Simulation summary

Mg2Nb2O7(110) surface in C2/m, #12, 5.2 Å thick layer by HSEsol => calculated smallest direct gap 5.338 eV
BiO6Pb2Sc in P2_1/c, #14 by r2SCAN+rVV10 => calculated band gap 1.68 eV
MgSc4C2S in P-6m2 by hybrid DFT (HSE06) => density of states within about 0.4 eV of the Fermi level 0.362 states/eV per atom
SSb2SeTe in Cm, #8, nanosheet, 1 monolayer by HSE06+D3 => mean distance to the nearest neighbour 2.755 Å, height between the outermost atoms 7.246 Å, lattice constant a 4.039 Å, lattice constant b 20.93 Å
Mg2N3P in Cmc2_1, #36, Nb substitutional on Mg (Nb_Mg), 1/12 substitution by SevenNet-0+D3(BJ) (machine-learned potential) => substitution energy 3.72 eV
epsilon-FeSi in P213, Cu substituting for Fe, 1 in 16 by PET-OMat-S (machine-learned potential) => substitution energy 0.98 eV
I5In4Tl in R-3m, #166, neutral In vacancy (V_In) (site 1 of 2), relative to the pure elements, supercell of 30 atoms by DFT (PBEsol) => formation energy 0.49 eV
CNNb2 in Cmc2_1, #36, neutral C-on-N antisite defect (C_N), 32 atoms per supercell by optPBE-vdW => density of states within about 0.4 eV of the Fermi level 0.570 states/eV per atom